Within r2SCAN, the (001) facet of Pd4As (P-421c, no. 114) (thickness t = 8.5 Å) is found to have a mean distance to the nearest neighbour of 2.422 Å, a distance between the film's outermost nuclei of 7.155 Å and a shortest distance between two atoms of 2.381 Å.